DFT-LDA run on cubic V [Im-3m] finished: density of states within about 0.2 eV of the Fermi level = 1.710 states/eV per atom, mean Fermi velocity = 4.163 10⁵ m/s
vdW-DF3-opt2 run on monoclinic PtTe2 [P21/c] finished: density of states within about 0.2 eV of the Fermi level = 0.432 states/eV per atom
rSCAN run on fcc Ru finished: density of states within about 0.2 eV of the Fermi level = 1.044 states/eV per atom, mean Fermi velocity = 7.083 10⁵ m/s
GGA-PBEsol run on HfFeSb [P63mc] finished: density of states within about 0.2 eV of the Fermi level = 0.707 states/eV per atom, spin polarisation near the Fermi level = -76.67 %, largest spin moment on one atom = 0.961 μB, magnetocrystalline anisotropy (positive for an easy axis) = -0.042 meV/atom, magnetocrystalline anisotropy per volume (positive for an easy axis) = -0.390 MJ/m³, orbital moment of the most magnetic element = 0.047 μB
r²SCAN run on AgCo4 [I4/m], -1.5% biaxial strain in the (001) plane finished: density of states within about 0.2 eV of the Fermi level = 0.790 states/eV per atom, spin polarisation near the Fermi level = -68.74 %, largest spin moment on one atom = 1.881 μB
vdW-DF-cx run on trigonal Mn6CAs2 [P-31m], external pressure of 10 GPa finished: density of states within about 0.2 eV of the Fermi level = 1.246 states/eV per atom, largest spin moment on one atom = 0.000 μB
MVS run on PdIn2F5 [P4/mmm] finished: density of states within about 0.2 eV of the Fermi level = 0.155 states/eV per atom
r2SCAN+rVV10 run on tetragonal YTaGa [P4/nmm] finished: density of states within about 0.2 eV of the Fermi level = 0.500 states/eV per atom
r²SCAN run on monoclinic Sc3Pd4Zn2 [C2/m] finished: density of states within about 0.2 eV of the Fermi level = 0.472 states/eV per atom, shear modulus (Hill average) = 36.13 GPa, Young's modulus (Hill average) = 98.06 GPa, Poisson's ratio (Hill average) = 0.357, longitudinal speed of sound in a polycrystal = 4.629 km/s, transverse speed of sound in a polycrystal = 2.183 km/s
TM run on tetragonal RhPd [I41/amd] finished: density of states within about 0.2 eV of the Fermi level = 1.699 states/eV per atom, mean Fermi velocity = 3.005 10⁵ m/s
HSE run on orthorhombic Ni3B2 [Immm], ε_[001] = +2%, uniaxial finished: density of states within about 0.2 eV of the Fermi level = 0.204 states/eV per atom
revTPSS run on orthorhombic MoPSb [Cmc21] finished: density of states within about 0.2 eV of the Fermi level = 0.216 states/eV per atom
rSCAN run on tetragonal SrMg6Al2 [P4/mmm], (001)-plane biaxial strain: -0.75% (remark: doubtful) finished: density of states within about 0.2 eV of the Fermi level = 0.351 states/eV per atom
TM run on monoclinic Pt2Fe5Pd3 [P2/m] finished: density of states within about 0.2 eV of the Fermi level = 0.636 states/eV per atom, spin polarisation near the Fermi level = -45.40 %, largest spin moment on one atom = 2.967 μB
r²SCAN run on trigonal Ta2WSiC4 [P3m1] finished: density of states within about 0.2 eV of the Fermi level = 0.456 states/eV per atom
HISS+SOC run on rhombohedral IrCuNi2Al4 [R-3m] finished: density of states within about 0.2 eV of the Fermi level = 0.194 states/eV per atom
DFT-LDA run on tetragonal Mg5PdIn [P4/mmm] finished: density of states within about 0.2 eV of the Fermi level = 0.353 states/eV per atom
r²SCAN run on trigonal Ge6Pb2O [P-3m1] finished: density of states within about 0.2 eV of the Fermi level = 0.353 states/eV per atom
DFT-LDA run on hexagonal Zr6CoSe2 [P-62m] (remark: doubtful: the k-mesh, or the interpolation on it, may be too coarse) finished: density of states within about 0.2 eV of the Fermi level = 0.656 states/eV per atom
HSE run on orthorhombic YTiPd6 [Pmm2], fixed YTiAu6 cell finished: density of states within about 0.2 eV of the Fermi level = 0.384 states/eV per atom
r2SCAN+rVV10 run on rhombohedral Pb2SiC [R3m] finished: density of states within about 0.2 eV of the Fermi level = 0.286 states/eV per atom
LAK run on monoclinic Ag2YAsO4 [P2/m], fixed Na2YAsO4 cell finished: density of states within about 0.2 eV of the Fermi level = 0.017 states/eV per atom
r²SCAN run on tetragonal Sr3Ga [P4/mmm] finished: density of states within about 0.2 eV of the Fermi level = 0.860 states/eV per atom, shear modulus (Hill average) = 12.20 GPa, Young's modulus (Hill average) = 30.05 GPa, elastic constant C11 = 41.04 GPa, elastic constant C12 = 5.19 GPa, elastic constant C13 = 12.49 GPa
WC run on tetragonal Ti2Cu3 [I4/mmm], (001)-plane biaxial strain: +1% finished: density of states within about 0.2 eV of the Fermi level = 0.948 states/eV per atom, spin polarisation near the Fermi level = -0.83 %, largest spin moment on one atom = 0.227 μB